Simulation summary

We ran PBEsol on r²SCAN geometries on Au migration by the vacancy mechanism in Ti5Si3 (space group P63/mcm) (on Ti's site, paired with a vacancy of Ti) (remark: not checked against measurements; activation energies built on it missed their lab check) and found that its diffusion barrier along [001] is 2.74 eV, its upper bound on the 3D migration barrier is 3.15 eV and its energy of the highest solute–vacancy exchange transition state above the lowest-energy solute–vacancy pair is 1.31 eV.

When the Al adatom on Al-terminated A15 Mo3Al(110) (ideal cut, lowest-energy termination) is calculated with RPBE (remark: the same calculation in r2SCAN missed its lab check on pure metals' adatoms; uses lower magnetic states in which it wasn't relaxed; this ideal face wouldn't be stable in equilibrium), the activation energy for migration along [001] is 0.79 eV and the energy barrier to migration at right angles to [001] is 1.19 eV.

When argon interstitial migration in monoclinic ZrO2 (space group P2_1/c) (path: the lowest for long-range travel within one plane, charge 0) is calculated with DFT-r2SCAN (remark: not checked against measurements), the migration barrier Em is 2.40 eV, the migration volume ΔVm = ∂Em/∂P is 10.2 Å3, the ∂Em/∂ε_biax in the (001) plane, tensile strain positive is -219 meV/% and the strain coefficient of the migration energy under uniaxial tension along [100] is -73 meV/%.

We ran DFT-r2SCAN on the Cu vacancy on Al/Cu-terminated C2/m CuAl(100) (ideal cut, lowest-energy termination, cell with β = 125°) (remark: this method missed its lab check on pure metals' adatoms; a lower path may exist; this ideal face wouldn't be stable in equilibrium) and found that its energy barrier to migration at right angles to [0-10] is 1.86 eV.

When Rh vacancy in Rh (space group Fm-3m) (in a larger cell of 256 sites) is calculated with RPBE (remark: the same calculation in r2SCAN missed its lab check on diffusion in compounds, but not in pure metals), the migration barrier Em is 1.77 eV.

When the Ir adatom on fcc Ir(331) (surface reconstruction not considered) is calculated with DFT-r2SCAN (remark: this method missed its lab check; may include the magnetism of the slab's underside; uses lower magnetic states in which it wasn't relaxed), the activation energy for migration along [-110] is 1.13 eV, the activation energy Q for diffusion in the [-110] direction, including formation and migration is 1.95 eV, the energy barrier to migration at right angles to [-110] is 1.57 eV and the activation energy Q for diffusion across the [-110] direction, including formation and migration is 2.38 eV.

We ran DFT-r2SCAN on B migration by the vacancy mechanism in C54 TiSi2 (space group Fddd) (path: the lowest for long-range travel along one line, on Si's site, paired with a vacancy of Si) (remark: not checked against measurements) and found that its migration barrier Em is 0.93 eV.

We ran DFT-r2SCAN on oxygen-vacancy-assisted migration of oxygen-site chlorine in bixbyite In2O3 (path: the lowest for long-range travel, charge +3) (remark: not checked against measurements) and found that its migration barrier Em is 2.10 eV.

We ran DFT-PBEsol on aluminum self-interstitial diffusion along a symmetrical Σ5 (310)/[001] tilt boundary in CsCl-structured RhAl (remark: not checked against measurements) and found that its migration energy barrier in the [001] direction is 1.29 eV.

We ran RPBE on r²SCAN geometries on Cu migration by the interstitial mechanism in MoP (space group P-6m2) (remark: not checked against measurements) and found that its diffusion barrier along [001] is 1.88 eV, its migration energy for three-dimensional diffusion is 2.43 eV and its formation energy of the highest transition state for Cu migration, referenced to bulk Cu is 5.20 eV.

When a platinum vacancy in PtAl intermetallic (space group P2_13) is calculated with DFT-PBEsol (remark: the same calculation in r2SCAN missed its lab check on diffusion in compounds), the migration barrier Em is 2.38 eV and the Ea of diffusion including the defect formation energy, stoichiometric compound at 300 °C is 3.94 eV.

We ran PBEsol on r²SCAN geometries on cobalt interstitial migration in molybdenum nitride Mo2N (space group I4_1/amd) (remark: not checked against measurements; the host's order may not be its lowest; the perfect host can distort, which makes this less sure; a lower, rearranged form of the interstitial may be missing) and found that its migration energy for three-dimensional diffusion is 1.83 eV and its formation energy of the highest transition state for Co migration, referenced to bulk Co is 4.34 eV.